Computed values

Q: What does DFT (LDA) give for RbKNb2O6 (space group I4mm, #107) (remark: doubtful: it includes the strain energy of another functional's geometry)?
A: The energy of mixing from KNbO3 and RbNbO3 in the P4mm structure is -12.47 meV/atom.